DFT results

At the LDA level, GeSb4STe6 (space group P-3m1) shows a calculated band gap of 0.2 eV.